Simulation summary

Ca₂I₆V in No. 162 by r2SCAN+D3(BJ)-ATM -> volume 38.2 A^3/atom